DFT results

formula	symmetry	case	theory	remark	result
Ru2Al3	I4/mmm	nickel incorporated on the aluminum sublattice (Ni_Al), lowest-energy inequivalent site	PBEsol on r²SCAN geometries	not checked against measurements	solution energy (against bulk Ni and bulk Al) 1.59 eV
Ta4N5	I4/m	K on Ta's site, rich limits set by the pure elements or spontaneous vacancies, ignoring other compounds	optB86b-vdW on r²SCAN geometries	not checked against measurements	solution energy (Ta-rich, K from bulk K) 5.21 eV; solution energy (N-rich, K from bulk K) 2.66 eV
dimolybdenum carbide	Pbcn	gold incorporated on the molybdenum sublattice (Au_Mo)	PBEsol on r²SCAN geometries	not checked against measurements	solution energy (against bulk Au and bulk Mo) 2.93 eV
rhenium	P6_3/mmc	substitutional iridium impurity (Ir_Re)	PBEsol on r²SCAN geometries	not checked against measurements	solution energy (against bulk Ir) -0.81 eV
Ni2Al3	P-3m1	interstitial S, most stable site, S takes a site of Ni and pushes that atom out, S next to 7 Al, host Ni displaced off the lattice sites, S taken from H2S with release of H2	PBEsol on rescaled r²SCAN geometries	not checked against measurements; the lowest interstitial has a host atom off its site, which may take a high barrier to reach; in the undisturbed crystal it would dissolve less, bind to vacancies more strongly and perhaps move faster	solution energy (without zero-point energy) 1.25 eV; solution energy (with zero-point energy from r2SCAN) 1.16 eV
Nb4N3	I4/mmm	interstitial In	optB86b-vdW on r²SCAN geometries	not checked against measurements	solution energy (against bulk In) 7.30 eV
interstitial Ir atom in a-SiOₓ (x = 1.5)	-	q = +2, midgap Fermi level, mean over the most stable site in each supercell	PBEsol on r²SCAN geometries	not checked against measurements; the glass is a bond-switching model; the glass settled further in some cells	solution energy (against bulk Ir) 4.22 eV; solution energy (against a free Ir atom) -4.15 eV
rhodium silicide	Pnma	palladium incorporated on the silicon sublattice (Pd_Si), Δμ_i ≤ 0 and vacancy E_f ≥ 0 as the only bounds on the rich limits, no limits from other compounds	optB86b-vdW on r²SCAN geometries	not checked against measurements	solution energy (Rh-rich, Pd from bulk Pd) 1.31 eV; solution energy (Si-rich, Pd from bulk Pd) 2.88 eV
TiTaN2	I4_1/amd	interstitial manganese (Mn_i), chemically ordered alloy	RPBE on r²SCAN geometries	not checked against measurements	solution energy (against bulk Mn) 5.52 eV
niobium trialuminide	I4/mmm	beryllium incorporated on the aluminum sublattice (Be_Al), most favorable crystallographically distinct site, rich conditions limited only by the pure elements or spontaneous vacancies, no other intermetallics or compounds included	r²SCAN	not checked against measurements	solution energy (Nb-rich, Be from bulk Be) 0.14 eV; solution energy (Al-rich, Be from bulk Be) 0.78 eV
Mo3Al	Pm-3n	Co on Mo's site, rich limits set by the pure elements or spontaneous vacancies, ignoring other compounds	RPBE on r²SCAN geometries	not checked against measurements	solution energy (Mo-rich, Co from bulk Co) 1.00 eV; solution energy (Al-rich, Co from bulk Co) 0.69 eV
TaN	P-62m	interstitial Cu	PBEsol on r²SCAN geometries	not checked against measurements; may not be converged with the cell's size; it pushes an atom of N off its site	solution energy (against bulk Cu) 6.85 eV